First-principles data

| Formula | Theory | Remark | Result |
|---|---|---|---|
| (-102) twin boundary in m-ZrO2 | DFT (r2SCAN) | - | smallest O-O interatomic spacing 2.54 angstrom; min. O–Zr distance, d_min 2.02 angstrom; smallest Zr-Zr interatomic spacing 3.19 angstrom |
| Σ5 (310)[001] symmetric tilt grain boundary in rutile TiO2 | DFT (r2SCAN) | may depend on the cell's size | smallest O-O interatomic spacing 2.50 angstrom; min. O–Ti distance, d_min 1.78 angstrom; smallest Ti-Ti interatomic spacing 2.95 angstrom |
| (211) twin boundary in rutile SnO2 | DFT (r2SCAN) | - | smallest O-O interatomic spacing 2.53 angstrom; min. O–Sn distance, d_min 1.92 angstrom; smallest Sn-Sn interatomic spacing 3.18 angstrom |